Simulation summary

amorphous InGaZnO4 (cooled at 3 K/ps), O atom (neighbours Ga at 1.83 Å (which has 4 O), Zn at 1.92 Å (4 O), Zn at 1.93 Å (4 O)), defect-free, quenched sample 1, 1 eV broadening, energy scale calibrated to ZnO's measured peak / LAK with a full core hole on r²SCAN geometries (remark: such values missed their lab check; a learned potential made the glass) / oxygen K-edge photoabsorption onset (defined by σ reaching 0.25 Mb) 532.51 eV / centre of gravity of the oxygen K-edge X-ray absorption spectrum over 528–548 eV 538.45 eV / 1st peak energy in O K-XANES (of 2 peaks) 534.9 eV / O K-edge photoabsorption peak location (no. 2 of 2) 546.6 eV
an isolated pair of neutral Li and C atoms, lowest electronic state found, head-on collision, by centre-of-mass energy / scalar-relativistic Hartree-Fock (remark: not checked against measurements) / r_min at 1 eV 1.322 angstrom / r_min at 3 eV 1.218 angstrom / r_min at 10 eV 0.964 angstrom / r_min at 30 eV 0.654 angstrom / r_min at 100 eV 0.4224 angstrom / r_min at 300 eV 0.2675 angstrom
bare m-WO3(001) with adsorbed SiH4, coverage 0.92 per nm², reacted: split into SiH3 (on O) and H (on O), 1 Si-H bond opened / rev-vdW-DF2//r²SCAN+rVV10 (remark: not checked against measurements; electrons probably enter the slab's conduction band, so it's sensitive to the cell and method; other products may be lower) / energy of reactive adsorption from the gas phase, negative for exothermic adsorption -1.65 eV
TaI4 in P-1 / r²SCAN+rVV10//rev-vdW-DF2 (remark: not checked against measurements) / enthalpy of formation (from solid Ta and I₂ gas) -0.84 eV atom⁻¹